Relaxed structures from a DFT study of the gas-phase ligand exchange PtF6 + SiH2Cl2 → PtHF5 + SiHCl2F

They can include metastable forms and fragments. Learned potentials proposed many of the starting structures.

The products' complex (2 Cl, 6 F, 2 H, 1 Pt and 1 Si atoms, triplet), relaxed in ωB97X-D3(BJ):
12
pbc="F F F"
Pt -1.318 0.776 0.643
F -1.093 -0.874 -0.221
F -1.589 2.386 1.544
F 1.543 0.548 -0.804
F -3.455 -0.158 1.824
F -0.273 0.146 2.062
F -2.422 1.351 -0.747
Cl 1.205 -1.735 -2.617
Si 1.979 -0.997 -0.91
H -0.081 1.278 -0.051
H 1.504 -1.708 0.275
Cl 3.999 -1.014 -0.998

The reactants' complex (2 Cl, 6 F, 2 H, 1 Pt and 1 Si atoms, triplet), relaxed in ωB97X-D3(BJ):
12
pbc="F F F"
Pt -0.367 0.62 1.731
F 0.913 1.051 3
F -0.02 2.175 0.85
F -1.662 1.472 2.744
F -1.651 0.177 0.47
F 0.93 -0.25 0.725
F -0.708 -0.938 2.62
Cl 0.379 -1.576 -4.243
Si 0.547 -0.948 -2.309
H 1.929 -1.186 -1.858
H -0.459 -1.655 -1.5
Cl 0.169 1.059 -2.228
